Compound  Symmetry  Case  Theory  Remark  Result
near-interfacial V_O defect containing 2 added H atoms, a-HfO2 on a-InGa3Zn2O8  -  2.5 angstroms inside the InGa3Zn2O8 (amorphous) from interface 1  HISS  one site in one model; includes a wider rearrangement of the stack; not checked against measurements  E_bind(2 H) referenced to free atoms, positive for binding, at E_F = E_C of a-InGa3Zn2O8 5.19 eV
bulk InAs (F-43m) in which Sn substitutes for 6.25% of the In (N_Sn = 1.1×10²¹ cm⁻³)  -  neutral dopants in a periodic supercell, lattice constants fixed at the undoped r2SCAN+rVV10 values, without SOC  TASK on r2SCAN geometries  not checked against measurements  spectral weight of the unfolded band at the Fermi surface 60 %; Sn-derived fraction of the band at the Fermi level E_F 16 %; percentage contribution of the replaced atom to the undoped band at the Fermi level 3.2 %
amorphous Al2O3 with 7.2 OH/nm²  -  MoO2Cl2 adsorbed on a full inhibitor layer of bis(dimethylamino)dimethylsilane (bound by SiMe2(NMe2)2 + H* → SiC4H12N* + C2H7N; 1.8 per nm²), 1.11 nm² supercell  rev-vdW-DF2//r2SCAN+rVV10  not checked against measurements; includes a rearrangement of the surface; one patch of a glass that a learned potential made; the slab has a lower form  E_ads of the molecule (negative = bound) -1.20 eV
hydrogen-passivated Ge(100)-2×1 surface with one hydrogen atom on each dimer atom  -  etch step (*Ge)2GeF2 + H2O(g) → (*Ge)GeF2(OH) + *GeH (H2O breaking the Ge-Ge back bond; once the site has reacted with 1 HF), 1.28 nm² surface cell  HSE06-D3(BJ)//r2SCAN+rVV10 with a ωB97M-V cluster correction  r2SCAN+rVV10 missed its lab check on barriers  energy barrier from the adsorbed reactants to the transition state 1.77 eV; barrier height relative to the separated reactants 1.43 eV; reverse activation energy 1.23 eV; effective activation energy E_a,eff (greatest rise from any state to any later state) 1.77 eV
CO2 at the CH3-terminated Si(111) surface, one CH3 per topmost Si  -  molecular adsorption, coverage 0.87 nm⁻²  r2SCAN+rVV10  at best metastable, as a reacted form is lower in r2SCAN+rVV10  net charge of the adsorbed species by Bader partitioning -0.01 e; VL shift upon adsorption 0.00 eV
amorphous Ga-Zn oxide (Ga:Zn = 2:1)  -  O vacancy holding one H (charge 0; as H on metal; the missing O was bonded to 2 Ga and 1 Zn; nearest metals Ga at 1.7 Å, Ga at 2.1 Å, Zn at 2.2 Å, Ga at 3.1 Å and Ga at 3.3 Å)  HSE06  not checked against measurements; a learned potential made the glass; it may ionize in a larger cell  relative energy referenced to the average of the two adjacent charge states (if positive, not stable at any Fermi level) 0.54 eV
isolated Rh adatom on Ta(110)  -  -  r2SCAN+rVV10  -  nearest-neighbour distance to Ta at the preferred adsorption site 2.45 Å; Δz from the clean surface's topmost atom, at the most stable binding site 1.77 Å; Bader charge in the most favourable adsorption site -0.99 e; abs(m_s) of the adatom from Hirshfeld partitioning, lowest-energy adsorption site 0.00 μ_B
NiSi2  Fm-3m  averaged over orientations, single crystal with fully diffuse surfaces  r2SCAN + a Boltzmann size-effect model  not checked against measurements; its bulk resistivity comes from a calculation that missed its lab check  electrical resistivity at T = 295 K for a square cross-section interconnect line with 5 nm width 40.2 uOhm cm; electrical resistivity at T = 295 K for a square cross-section interconnect line with 10 nm width 25.9 uOhm cm; electrical resistivity at T = 295 K for a square cross-section interconnect line with 20 nm width 18.5 uOhm cm; electrical resistivity at T = 295 K for a square cross-section interconnect line with 50 nm width 14.1 uOhm cm